Within sX-LDA, the (001) surface of RbAuBr4 (P21/c) (13.1 Å film) is found to have an electron affinity χ of 5.62 eV. the (11-20) CuSrAs surface (P63/mmc, no. 194) (6.3 Å thick film) was studied in PET-MAD-S 1.6 (machine-learned potential), where its E_surf equals 1.01 J/m^2. Within DFT (PBEsol), the (0 1 0) Cu2GeS3 surface (Imm2, no. 44) (16.5 Å thick film) is found to have a vacuum work function of 4.82 eV. As measured, bulk ZnSe0.5Te0.5 (alloy, F-43m) has a band gap of 2.12 eV. the (0 1 0) ordered ZnSe0.5Te0.5 surface (Cm, no. 8) (6.2 Å thick film) was studied in HISS, where its theoretical smallest direct gap equals 3.102 eV. Ti3TaSr4O12 (Im-3m, no. 229) was studied in DFT (LDA), where its near-Fermi-level density of states (DOS, window half-width ≈ 0.4 eV) equals 0.165 states/eV per atom. Within r²SCAN+rVV10, Ar_{i} (q = 0) in MnCaGe2O7 (C2, no. 5) (cell size N_atoms = 33) (remark: doubtful: the cell, or its vacuum, may be too small for this result) is found to have a theoretical largest eigenvalue gap in the neighborhood of the Fermi level of 1.579 eV and a theoretical energy of the lowest unoccupied state relative to the highest occupied state of 1.579 eV. Within BEEF-vdW, ordered Hf0.6Ti0.4S2 (C2/m, no. 12) (remark: doubtful: it includes the strain energy of another functional's geometry) is found to have a ΔH_f of -1.51 eV atom⁻¹. Within vdW-DF-cx, Zr_{La} in Ni3RuLa2 (R-3m, no. 166) (substitution level 1/8) is found to have a near-Fermi-level density of states (DOS, window half-width ≈ 0.4 eV) of 0.840 states/eV per atom.